Formula  Symmetry  Functional  Mean atomic volume [Å³/atom]
Ta3Nb2B6  Amm2, #38  r2SCAN  11
Cs3AsS4  I-43m  r2SCAN+rVV10  35